Computed values

We ran r2SCAN-D4//ωB97X-D3(BJ) on the gas-phase reaction Co(CO)(NO)(C4H8O) → Co(CO)(NO) + C4H8O (thf: tetrahydrofuran) (remark: not checked against measurements) and found that its dissociation energy at 0 K is 1.20 eV.

We ran HSE06 on the Zr-B pair (ZrAl–BAl) in AlN (0 charge state, S = 1/2, symmetry close to C1) and found that its summed spin population Σρ(Al) is 0.18 electrons, its summed spin population Σρ(B) is 0.02 electrons, its summed spin population Σρ(N) is 0.23 electrons and its summed spin population Σρ(Zr) is 0.57 electrons.